Computed values

Formula & Symmetry & Case & Method & Calculated energy band gap [eV] \\
\hline
HfWTiN3 & P-3m1 & on the lattice of HfZrTiN3 & HSE06 & 0.00 \\